formula, symmetry, system, functional, remark, result
disodium manganese diphosphate, P-1, "cadmium-on-sodium substitution (CdNa) (5-fold site), 1-in-8 replacement", DFT-r2SCAN, -, substitution energy 3.68 eV
MgMn2O8 (magnesium manganese oxide), -, "tungsten-on-manganese substitution (WMn) in a sheet, 1-in-6 replacement", HISS, doubtful, electron affinity 7.66 eV
Sr2ZnWO6, I4/m, -, r2SCAN+rVV10, -, computed widest gap near the Fermi level 3.369 eV; computed gap between filled and empty levels 3.369 eV
IrB3 (iridium boride), P-6m2, -, SG4, -, formation energy -0.04 eV/atom